crystal; case; theory; remark; E_B(Hf 4f7/2) (adsorbate-free surface E_vac = 0, calibrated to one experimental line) [eV]
clean monoclinic HfO2(001) slab; "surface Hf atom (bonded to 6 O; 0.9 Å below the adsorbate-free surface's top heavy atom) beside reacted SiH4 (split into SiH3 (on Hf and O) and H (on Hf)), areal coverage of 0.95 per square nanometer"; PBEsol ΔSCF on r2SCAN+rVV10 geometries; "its lab check passed, but had no case like this; the surface is metastable, as it has a lower form; its calibration, in a metal, may not carry over; other products may be lower; less sure for a transition metal in a compound"; 21.78